{"compound": "C4H6N2Te2Ge", "space_group": "Pmmn, orthorhombic", "system": "at 1 GPa", "method": "r2SCAN+D3(BJ)", "cell parameter a [angstrom]": 7.629, "lattice parameter b [angstrom]": 10.46, "c lattice constant [angstrom]": 5.552, "theoretical density [g cm⁻³]": 3.074, "mean NN distance [angstrom]": 1.279, "minimum distance from Ge to its nearest neighbors [angstrom]": 1.870}
{"compound": "K2CdSnI6", "space_group": "R3", "system": "-2% biaxial strain in the (0001) plane", "method": "HSE06 hybrid DFT", "cell parameter a [angstrom]": 8.237, "c lattice constant [angstrom]": 21.79, "theoretical density [g cm⁻³]": 4.166, "mean NN distance [angstrom]": 3.105, "minimum distance from Cd to its nearest neighbors [angstrom]": 2.935, "distance from cadmium to the furthest atom in its first coordination sphere [angstrom]": 3.110}
{"compound": "C5H4F2OS2", "space_group": "C2/c, monoclinic", "system": "+1.5% biaxial strain parallel to (100)", "method": "HSE06+D3", "cell parameter a [angstrom]": 13.78, "lattice parameter b [angstrom]": 7.914, "c lattice constant [angstrom]": 7.430, "theoretical density [g cm⁻³]": 1.599, "mean NN distance [angstrom]": 1.281, "minimum distance from H to its nearest neighbors [angstrom]": 1.087}
{"compound": "Ba2GaO3Br", "space_group": "P4/nmm, tetragonal", "system": "at 9 GPa", "method": "HSE06 hybrid DFT", "cell parameter a [angstrom]": 3.941, "c lattice constant [angstrom]": 15.06, "theoretical density [g cm⁻³]": 6.706, "mean NN distance [angstrom]": 2.289, "minimum distance from Ba to its nearest neighbors [angstrom]": 2.576, "distance from barium to the furthest atom in its first coordination sphere [angstrom]": 2.804}